Within SevenNet-l3i5 (machine-learned potential), monoclinic Ir2Cu2SO5 (Cm) (remark: doubtful: it relaxed to a cell whose proportions differ from the given one's by over 8%) is found to have a G_VRH of 22.40 GPa, an isotropic Young's modulus in the Voigt–Reuss–Hill (VRH) scheme of 61.78 GPa, a maximum zone-centre vibrational frequency of the computational cell of 556.4 1/cm, a ΔE_mix vs. C2/m IrCuO3 and C2/m IrCuS3 of 60.78 meV atom⁻¹, a Poisson's ratio (Voigt–Reuss–Hill average) of 0.379 and a longitudinal acoustic velocity (polycrystalline average) of 3.783 km/s.